Calculated properties

Within r2SCAN+rVV10, Rb3Ce2YTe6 in C2/m (at 600 K) is found to have a lattice thermal conductivity (a) of 1.4 W/(m K), a lattice thermal conductivity (b) of 1.2 W/(m K) and a lattice thermal conductivity (c) of 0.93 W/(m K).